Calculated properties

| Crystal | Symmetry | System | Theory | Result |
|---|---|---|---|---|
| MoNi₂Ru₃ | Amm2 | +2% strain applied along the [100] axis | PBEsol | mean atomic volume 13 Å³/atom |
| Al₅AsGaP₅ | P3m1 | under biaxial strain of -3.6% in the (0001) plane | HSE06 | mean atomic volume 20 Å³/atom |
| Au₂BiInNi | P3m1 | cell parameters taken from PdAu₂InBi | PBEsol | D(E) averaged from about 0.2 eV below to about 0.2 eV above E_F 0.581 states/eV per atom |
| NbTa₆W₅ | Immm | under biaxial strain of -1% in the (001) plane | r2SCAN | mean atomic volume 17 Å³/atom |